| Crystal | Symmetry | Functional | Formation energy [eV/atom] |
|---|---|---|---|
| Eu6STe5 | C2/m, monoclinic | MACE-MPA-0 (machine-learned potential) | -1.76 |